Calculated properties

| Compound | Case | Method | Remark | Result |
|---|---|---|---|---|
| a-Ga-Zn-O (cation ratio Ga:Zn = 5:1) | Ga atom (neighbours O at 1.80, 1.83, 1.88 and 1.89 Å; nearest metal Ga at 3.07 Å; 4.41 Å from the defect) at an O vacancy with one H 2.3 Å away (charge 0; as H on metal; the missing O was bonded to 3 Ga; the metals nearest to the vacant site are Ga at 1.6 Å, Ga at 1.7 Å, Ga at 1.9 Å, Zn at 3.2 Å and Ga at 3.3 Å) | DFT (r2SCAN) | a learned potential made the glass; this form is never the stable one in HSE06 | site-projected s spin magnetisation (PAW sphere) 0.011 electrons; p component of the local spin magnetization in the PAW sphere 0.011 electrons; d contribution to the atomic spin moment inside the PAW sphere 0.002 electrons |
| amorphous InGaZnO_x (In/Ga/Zn molar ratio 1/4/1) | O atom (bonded to 3 Ga at 1.85 to 2.16 Å), non-defective cell, melt-quench realization 5 | LAK on r²SCAN geometries | such values missed their lab check; a learned potential made the glass | C_Q(¹⁷O) -5.69 MHz |
| F/NH-terminated β-Si3N4(0001) (6.0 F/nm², 6.0 NH/nm²) | etch step (*N)2(*NH)SiF + COF2(g) → (*N)2SiF2 + *NH(COF) (COF2 breaking the Si-N back bond (to *NH)), in-plane cell area of 1.50 nm² | HSE06-D3(BJ)//r²SCAN+rVV10 | one edge is a state of the slab's back | calculated electronic gap of the starting thin slab model, counting surface states 4.98 eV; vacuum-aligned HOMO level of the starting slab -6.93 eV; lowest unoccupied level of the slab relative to the vacuum level before reaction -1.95 eV; calculated Eg of the thin slab at the TS, surface states included 4.97 eV; calculated Eg of the thin slab with adsorbed products, surface states included 4.98 eV |
| monoclinic HfO2 | barium–sulfur complex (Ba_{Hf}–S_{O}), charge -1, spin 1/2, on the O site with 3 Hf at a mean 2.08 Å, about C1 symmetry, nucleus: S with 2 O at 2.31 to 2.54 Å, 3 Hf at 2.45 to 2.71 Å and 1 Ba at 2.97 Å, part of the defect and with the most spin | r²SCAN on HSE06 geometries | this charge is never the stable one; the isotropic part lacks core polarization | A_iso(³³S) 55.1 MHz; ³³S anisotropic hf interaction constant b (A_parallel = a_iso + 2b) 58.2 MHz |
| Al2O3 (amorphous) on Ga2O3(-201) (β phase) | O atom (bonded to 3 Al at 1.74 to 1.99 Å; 2.0 Å from the defect's centre; 4.1 Å into the amorphous Al2O3 from the interface) at an O vacancy (charge +2; 2.6 Å into the amorphous Al2O3 from the interface) in a stack | hybrid DFT (HSE06) | one small model of the interface; the glass has partly ordered; includes a wider rearrangement of the stack | ground-state intrinsic atomic orbital (IAO) charge on the oxygen atom -0.90 e |
| amorphous GeS2 network | reaction S-S + CH3OH → S-OCH3 + H-S of one molecule with one S-S bond, at one 2.06 Å bond picked for a low product, with the attacked S bonded to 1 S and 1 Ge, and the leaving S to 1 S and 1 Ge at an angle of 95° to the bond | rev-vdW-DF2 on r²SCAN+rVV10 geometries | not checked against measurements; a learned potential made the glass | insertion energy of the intact molecule from the gas phase to a site beside the bond in the empty glass -0.36 eV |
| rupture of the silicon–silicon bond in a Si(SiH3)2F-SiH3 cluster representing silicon by HF together with H3O⁺ in aqueous medium | associative reaction path, 1 M etchant as a preformed complex, 3 added explicit waters | r²SCAN-D4/SMD//B3LYP-D4 | this method missed its lab check; the change with temperature is unreliable | log10(k_Eyring/s⁻¹) per bond at 80 °C with 1 mol/L pre-associated etchant -8.3 |
| baddeleyite (ZrO2) | chlorine–fluorine complex (Cl_{O}–F_{i}), charge +1, spin 1/2, on the O site with 3 Zr at a mean 2.09 Å, about C1 symmetry, nucleus: O with 4 Zr at 2.17 to 2.26 Å, 2.66 Å from the atom with the most spin | hybrid DFT (HSE06) | this charge is never the stable one | smallest-magnitude principal value of the ¹⁷O hyperfine tensor -3.85 MHz; oxygen-17 hyperfine interaction tensor eigenvalue with the middle absolute value -3.89 MHz; principal component of A(¹⁷O) with the largest absolute value -16.3 MHz; A_iso^core(¹⁷O) 3.20 MHz |
| hexagonal InN | titanium on the indium site, net charge +1 e | DFT (r2SCAN) | - | smallest eigenvalue of the on-site force-constant matrix of Ti 22.2 eV/Å²; intermediate principal on-site spring constant k_mid of titanium 23.0 eV/Å²; on-site force constant of Ti along the stiffest direction 23.0 eV/Å² |
| NiCl2 on Si-terminated NiSi2(111) with 6.1 I atoms per nm² preadsorbed | A = 1.15 nm² | rev-vdW-DF2 | this method missed its lab check on clean surfaces; a bond is so stretched that an adsorbate may be little more than its pieces | ΔE_ads (negative for stable adsorption) -2.94 eV |
| SiHCl3(ads) → SiCl3(ads) + H(ads) on Si-terminated tetragonal WSi2(112), CO-precovered at 9.6 nm⁻² | A = 1.24 nm² | rev-vdW-DF2 | this method missed its lab check on clean surfaces' barriers; the layer has a lower arrangement that the search missed; the barrier may be far too high, as the path may not begin at the reactant's lowest pose; the saddle has no imaginary mode on a rigid slab; a structure isn't fully relaxed; the surface itself rearranges; counts from the reactant's rearranged layer; the top may be too high, as its layer is in a higher form than the reactant's; the search may have missed a lower arrangement of the layer; may include a further rebuilding of the surface; the layer is metastable; the saddle is mainly another motion than the bond's breaking | TS energy vs. gas-phase reactant 1.14 eV; change in transition-state energy from the clean surface, with both energies relative to the gas 1.08 eV |
| the gas-phase ligand exchange GaH2(CH3) + SiH4 → GaH3 + SiH3CH3 | - | CCSD(T)//ωB97X-D3(BJ) | not checked against measurements; its basis overbinds saddles with such heavy atoms, so the barrier is probably too low | activation enthalpy at 298 K relative to the separated reactants on the singlet surface 109.7 kJ/mol |